Computed values

quartz-type GeO2, bismuth-on-germanium substitution (BiGe), 16.7% Bi-doped by PBEsol -> computed max. energy gap near EF 2.237 eV, computed energy of the lowest unoccupied state relative to the highest occupied state 0.213 eV; vs expt.: undoped GeO2 (hexagonal, quartz type, P3121): band gap = 6.6 eV